DFT results

rVV10 gives a sheet of GeBiSbTe4 in R3m (1L) an average nearest-neighbor distance of 3.036 Å, a separation of the outermost nuclei along the surface normal of 11.43 Å and an a-axis length of 4.339 Å.

PBEsol predicts that a (110) film of Zn2NiPt (~9 Å thick ({101} of the parent tetragonal lattice), outermost Ni replaced by Pd) has an average nearest-neighbor distance of 2.556 Å, a separation of the outermost nuclei along the surface normal of 6.857 Å and a shortest interatomic distance between a substituted site and the remainder of the film of 2.549 Å.

r2SCAN+D3(BJ) gives a sheet of α-TiCl3 in R-3 (2 layers) an average nearest-neighbor distance of 2.417 Å, a separation of the outermost nuclei along the surface normal of 8.631 Å and a mean layer spacing of 5.852 Å.

PBEsol gives a MgSr2B2S6(100) slab in C2/m (4.8 Å thick) an average nearest-neighbor distance of 2.078 Å, a geometric slab thickness excluding atomic radii of 4.602 Å and a smallest interatomic separation of 1.774 Å.

PBE+D3(BJ) predicts that a sheet of BiSbSe2Te in R-3m (2 layers) has an average nearest-neighbor distance of 2.903 Å, a separation of the outermost nuclei along the surface normal of 16.90 Å and a mean layer spacing of 9.756 Å.

PBEsol predicts that the (001) surface of rock-salt NbC in Fm-3m (11.1 Å film) has an average nearest-neighbor distance of 2.166 Å, a geometric slab thickness excluding atomic radii of 8.987 Å and a smallest interatomic separation of 2.083 Å.

PBEsol gives the (100) surface of rutile VO2 in P42/mnm (4.5 Å film) an average nearest-neighbor distance of 1.790 Å, a geometric slab thickness excluding atomic radii of 4.146 Å and a smallest interatomic separation of 1.787 Å.

PBEsol gives an ordered Cd0.5Zn0.5S0.5Se0.5(11-20) slab in R3m (8.1 Å thick) an average nearest-neighbor distance of 2.362 Å, a geometric slab thickness excluding atomic radii of 6.559 Å and a smallest interatomic separation of 2.251 Å.

PBEsol gives a (110) film of Ca (about 10 Å thick, with Sr for the outermost Ca) an average nearest-neighbor distance of 3.807 Å, a separation of the outermost nuclei along the surface normal of 8.092 Å and a shortest interatomic distance between a substituted site and the remainder of the film of 3.973 Å.

LDA gives the (010) surface of PtPdSi2 in Pmn21 (5.5 Å film) an average nearest-neighbor distance of 2.380 Å, a geometric slab thickness excluding atomic radii of 4.440 Å and a smallest interatomic separation of 2.361 Å.

PBE+D3(BJ) gives a sheet of PbTaPCl in P3m1 (2 layers thick) an average nearest-neighbor distance of 2.541 Å, a separation of the outermost nuclei along the surface normal of 15.45 Å and a mean layer spacing of 9.514 Å.

PBEsol predicts that a tetragonal AgO(001) slab (4.6 Å thick) has an average nearest-neighbor distance of 2.031 Å, a geometric slab thickness excluding atomic radii of 2.363 Å and a smallest interatomic separation of 2.031 Å.

PBE predicts that the (10-10) surface of Ti in P6/mmm (6.6 Å film) has an average nearest-neighbor distance of 2.593 Å, a geometric slab thickness excluding atomic radii of 4.897 Å and a smallest interatomic separation of 2.534 Å.

PBEsol predicts that a bcc Ta(110) slab (11.6 Å thick) has an average nearest-neighbor distance of 2.779 Å, a geometric slab thickness excluding atomic radii of 9.082 Å and a smallest interatomic separation of 2.764 Å.

PBE+D3(BJ) predicts that a sheet of ordered Sb2Se0.5Te2.5 in P2/m (2 layers thick) has an average nearest-neighbor distance of 2.997 Å, a separation of the outermost nuclei along the surface normal of 17.35 Å and a mean layer spacing of 9.966 Å.

PBE gives a NbTi2Zr2N5(100) slab in C2/m (4.5 Å thick) an average nearest-neighbor distance of 2.025 Å, a geometric slab thickness excluding atomic radii of 3.368 Å and a smallest interatomic separation of 1.973 Å.

PBE+D3(BJ) gives a sheet of WSSe in P-3m1 (3 layers) an average nearest-neighbor distance of 2.453 Å, a separation of the outermost nuclei along the surface normal of 15.82 Å and a mean layer spacing of 6.308 Å.

PBE predicts that a NaGeN(11-20) slab in P63mc (6.2 Å thick) has an average nearest-neighbor distance of 2.038 Å, a geometric slab thickness excluding atomic radii of 5.291 Å and a smallest interatomic separation of 1.858 Å.

PBEsol gives a MoAs2(100) slab in I4/mmm (6.7 Å thick) an average nearest-neighbor distance of 2.566 Å, a geometric slab thickness excluding atomic radii of 5.145 Å and a smallest interatomic separation of 2.493 Å.

PBEsol gives an ordered PtGe0.5Si0.5(100) slab in Pmn21 (5.4 Å thick) an average nearest-neighbor distance of 2.404 Å, a geometric slab thickness excluding atomic radii of 3.811 Å and a smallest interatomic separation of 2.362 Å.

PBE gives the (11-20) surface of SrPtAs in P63/mmc (10.7 Å film) an average nearest-neighbor distance of 2.685 Å, a geometric slab thickness excluding atomic radii of 9.021 Å and a smallest interatomic separation of 2.396 Å.

PBE predicts that a Nb2CO(10-10) slab in R-3m (3.7 Å thick) has an average nearest-neighbor distance of 2.127 Å, a geometric slab thickness excluding atomic radii of 3.448 Å and a smallest interatomic separation of 2.019 Å.

PBEsol gives a SnGe2Se3(11-20) slab in P3m1 (4.0 Å thick) an average nearest-neighbor distance of 2.596 Å, a geometric slab thickness excluding atomic radii of 2.239 Å and a smallest interatomic separation of 2.563 Å.

PBEsol gives an ordered Sb2Se1.5Te1.5(010) slab in C2/m (4.1 Å thick) an average nearest-neighbor distance of 2.635 Å, a geometric slab thickness excluding atomic radii of 2.551 Å and a smallest interatomic separation of 2.551 Å.

PBE predicts that a (100) film of PtMo (~9 Å thick ({0001} of the parent hexagonal lattice), outermost Mo replaced by Ti) has an average nearest-neighbor distance of 2.710 Å, a separation of the outermost nuclei along the surface normal of 6.770 Å and a shortest interatomic distance between a substituted site and the remainder of the film of 2.710 Å.

PBE gives a perovskite ScGdO3(100) slab (11.5 Å thick) an average nearest-neighbor distance of 2.102 Å, a geometric slab thickness excluding atomic radii of 10.31 Å and a smallest interatomic separation of 1.986 Å.

PBE gives an ordered Zr0.5Ti0.5Si(100) slab in Pmn21 (5.6 Å thick) an average nearest-neighbor distance of 2.504 Å, a geometric slab thickness excluding atomic radii of 3.919 Å and a smallest interatomic separation of 2.397 Å.

PBE gives an AlGaO3(11-20) slab in R3c (4.9 Å thick) an average nearest-neighbor distance of 1.846 Å, a geometric slab thickness excluding atomic radii of 4.319 Å and a smallest interatomic separation of 1.770 Å.

PBE+D3(BJ) gives a sheet of AlTi5I2 in I4/mmm (1L) an average nearest-neighbor distance of 2.794 Å, a separation of the outermost nuclei along the surface normal of 8.304 Å and an a-axis length of 3.907 Å.

LDA predicts that an ordered TaAs0.5P0.5(010) slab in Imm2 (5.0 Å thick) has an average nearest-neighbor distance of 2.487 Å, a geometric slab thickness excluding atomic radii of 3.348 Å and a smallest interatomic separation of 2.428 Å.

PBE gives a Ni3Y2LuSb3(11-20) slab in P3m1 (9.0 Å thick) an average nearest-neighbor distance of 2.628 Å, a geometric slab thickness excluding atomic radii of 6.967 Å and a smallest interatomic separation of 2.544 Å.

PBE predicts that an orthorhombic ZnGeN2(010) slab in Pna21 (6.5 Å thick) has an average nearest-neighbor distance of 1.860 Å, a geometric slab thickness excluding atomic radii of 5.261 Å and a smallest interatomic separation of 1.776 Å.